Simulation summary

According to r2SCAN+U+rVV10, Ni3Ti5Cl24 (C2/m) has a heat of formation of -1.53 eV atom⁻¹.

At the r2SCAN+U level, Cu2O(SO4) (C2/c) shows a heat of formation of -1.16 eV atom⁻¹. Experiment gives Cu2O(SO4) (C2/m) a formation enthalpy of -223.8 kcal/mol (single crystal, 298 K).

According to HSE, Rb3Cu2Cl9 (C2/c) has a heat of formation of -1.13 eV atom⁻¹.

At the r²SCAN level, Ru2Cu4Si (I4/mmm) shows a heat of formation of -0.12 eV atom⁻¹.

According to r²SCAN, LaMn3AlN4 (P42/m) has a heat of formation of -0.98 eV atom⁻¹.

At the r²SCAN level, Sb2SiS6 (Fdd2) shows a heat of formation of -0.42 eV atom⁻¹.

At the r2SCAN+rVV10 level, ZnSnSe2 (Pm) shows a heat of formation of -0.61 eV atom⁻¹.

At the r²SCAN level, ZrMnAu2 (P21/m) shows a heat of formation of -0.43 eV atom⁻¹.

At the r2SCAN+rVV10 level, NiCoSnS4 (P4122) (no spin) shows a heat of formation of -0.38 eV atom⁻¹.

According to r2SCAN+U+rVV10, MgCr(CO3)2 (C2) has a heat of formation of -1.99 eV atom⁻¹.

According to r²SCAN, Fe2CoBe (F-43m) has a heat of formation of -0.03 eV atom⁻¹.

At the r2SCAN+rVV10 level, Cu4WSe5 (I4/mmm) shows a heat of formation of -0.05 eV atom⁻¹.